LAK ΔSCF on r2SCAN geometries run on HfO2 (monoclinic, (010) orientation) between TiN(001) electrode layers, Hf atom (bonded to 5 O at 1.99 to 2.21 Å and 1 N at 2.17 Å; bonded to the added O; 2.2 Å into the monoclinic HfO2(010) from the electrode's outer plane) at interstitial O (2.1 Å into the monoclinic HfO2(010) from the electrode's outer plane) in a stack (remark: atoms' shifts narrowly missed their lab check; one small model of the interface; the stack has a lower, rebuilt form; includes a wider rearrangement of the stack; atoms move off their sites; a final state screened by an electron from the metal, up to 1 eV under the poorly screened one; the oxide's binding energies are probably too high) finished: Hf 4f core-level shift relative to the free HfF4 molecule (solid BE from E_F, molecular BE from E_vac) = -8.66 eV